Calculated properties

With DFT (r2SCAN), we obtain for SrIr$_{6}$B$_{4}$ (P6/mmm) a ρ of 13.50 g/cm3, a decomposition energy ΔE$_{d}$ (compound minus competing phases) of 63 meV atom⁻¹, a cohesive energy (E$_{coh}$) of 6.65 eV per atom and a density of states at the Fermi level of 0.38 per eV per atom.
In experiments on Fe3GeTe2 (P63/mmc), the density is 7.3 g/cm³ (hexagonal, calculated from X-ray cell). With DFT (r2SCAN), we obtain for FGT (P6$_{3}$/mmc) a ρ of 6.78 g/cm3, a decomposition energy ΔE$_{d}$ (compound minus competing phases) of 34 meV atom⁻¹, a cohesive energy (E$_{coh}$) of 3.80 eV per atom and a density of states at the Fermi level of 0.42 per eV per atom.
Calculations on WRu$_{3}$ (P$\bar{6}$m2) with DFT (r2SCAN) yield a ρ of 14.32 g/cm3, a decomposition energy ΔE$_{d}$ (compound minus competing phases) of 131 meV atom⁻¹, a cohesive energy (E$_{coh}$) of 6.63 eV per atom and a density of states at the Fermi level of 0.98 per eV per atom.
Calculations on BaPtAuSn2 (P4/nmm) with DFT (r2SCAN) yield a ρ of 10.13 g/cm3, a decomposition energy ΔE$_{d}$ (compound minus competing phases) of -22 meV atom⁻¹, a cohesive energy (E$_{coh}$) of 4.28 eV per atom and a density of states at the Fermi level of 0.46 per eV per atom.